According to DFT-LDA, Fe2Co3Ni3 (P-4m2, #115) ((001) in-plane biaxial strain of -0.5%) has a magnetic moment of 1.4 μB per atom.